Simulation summary

At the DFT-r2SCAN level, LiAlH4 (110) (P-43m, No. 215) (14.2-Å-thick slab) shows an electron affinity of 3.15 eV.
At the PBEsol+D3 level, CsLuS2 (11-20) (P6_3/mmc, No. 194) (9.9-Å-thick slab) shows an electron affinity of 1.68 eV.
At the PBE+D3(BJ) level, a sheet of Mo2S3Se (C2/m) (2 layers) shows an electron affinity of 4.44 eV.
According to HSE06@PBE, the (10-10) surface of 4H-ZnSe (P63mc) (3.5 Å film) has an electron affinity of 3.32 eV. In the lab, ZnSe (cubic, F-43m) shows an electron affinity of 4.09 eV.
At the DFT-HSE06 level, a sheet of ZnPTe3 (C2/m) (1 layer) shows an electron affinity of 4.07 eV.
According to PBE+D3(BJ), an atomically thin sheet of CdI2 (R3m, No. 160) (3-layer slab) has an electron affinity of 3.95 eV.
At the DFT (LDA) level, the (11-20) surface of TiSiC2 (P3m1) (9.7 Å film) shows an electron affinity of 3.63 eV.
At the DFT-PBEsol level, SrZnO2 (001) (Pnma, No. 62) (5.6-Å-thick slab) shows an electron affinity of 3.20 eV.
According to rev-vdW-DF2, an atomically thin sheet of MnBi2S2Te2 (R3m, No. 160) (1-layer) (remark: doubtful) has an electron affinity of 4.51 eV.
At the DFT-PBEsol level, CaCuP (11-20) (P6_3/mmc, No. 194) (8.0-Å-thick slab) shows an electron affinity of 2.91 eV.
According to PBEsol+D3(BJ), an atomically thin sheet of SnSSe (P2_1/m, No. 11) (3-layer slab) has an electron affinity of 5.18 eV.
At the rev-vdW-DF2 level, wurtzite CuI (10-10) (14.5-Å-thick slab) shows an electron affinity of 3.38 eV. When CuI (F-43m) is measured, the electron affinity is 2.1 eV.
At the DFT-r2SCAN level, a sheet of WMoO6 (Pm) (1 layer) (remark: doubtful) shows an electron affinity of 7.61 eV.
According to DFT-PBEsol, InI (001) (Cmcm, No. 63) (4.7-Å-thick slab) has an electron affinity of 3.36 eV.
At the DFT (LDA) level, the (11-20) surface of In4NP2As (R3m) (10.2 Å film) shows an electron affinity of 4.68 eV.
At the HSE06@PBE level, an atomically thin sheet of InAl2GaSe6 (Cm, No. 8) (2-layer slab) (remark: doubtful) shows an electron affinity of 5.21 eV.
According to r2SCANh, an atomically thin sheet of InCr3O4Cl4 (Pmm2, No. 25) (1-layer) (remark: doubtful) has an electron affinity of 4.23 eV.
According to HSE06@PBE, LaSO (110) (Cmce, No. 64) (5.4-Å-thick slab) has an electron affinity of 1.41 eV.
According to DFT-PBE, an atomically thin sheet of Si4H (F-terminated in place of the outermost H) has an electron affinity of 5.78 eV.
According to rev-vdW-DF2, an atomically thin sheet of GeSb2Se4 (R3m, No. 160) (1-layer) (remark: doubtful) has an electron affinity of 4.97 eV.
According to DFT-PBEsol, ordered PbS0.5Se0.5 (11-20) (R-3m, No. 166) (4.2-Å-thick slab) has an electron affinity of 3.21 eV.
According to DFT-PBE, the (110) surface of AlSb (F-43m) (6.6 Å film) has an electron affinity of 4.86 eV. Experimentally, the (110) surface of AlSb (F-43m) has an electron affinity of 3.65 eV (single crystal, (110) face, photoelectric threshold minus gap).
According to HSE06@PBE, an atomically thin sheet of GaSe has an electron affinity of 3.47 eV.
At the DFT (LDA) level, an atomically thin sheet of ordered GeS0.5Se0.5 (P2_1/m, No. 11) (3-layer slab) shows an electron affinity of 3.85 eV.
At the HSE06@PBE level, an atomically thin sheet of Hf2ZrS6 (P-31m, No. 162) (2-layer slab) shows an electron affinity of 4.87 eV.
At the BLYP level, an atomically thin sheet of MoSSe (C2/m, No. 12) (1-layer) shows an electron affinity of 3.59 eV.
At the HSEsol level, an atomically thin sheet of BiBr3 shows an electron affinity of 4.30 eV.
According to DFT (LDA), the (0001) surface of hexagonal Na3Bi (P63/mmc) (4.8 Å film) has an electron affinity of 2.19 eV.
According to r2SCAN+rVV10, a sheet of CdPb3O4 (P4mm) (2 layers) (remark: doubtful) has an electron affinity of 2.43 eV.
At the DFT-PBEsol level, KSn2AsBr2 (11-20) (P-6m2, No. 187) (4.2-Å-thick slab) shows an electron affinity of 3.26 eV.
At the DFT-r2SCAN level, the (100) surface of Si4C (I-4m2) (3.5 Å film) shows an electron affinity of 4.40 eV.
According to DFT-r2SCAN, YLuO3 (11-20) (P3m1, No. 156) (5.5-Å-thick slab) has an electron affinity of 1.40 eV.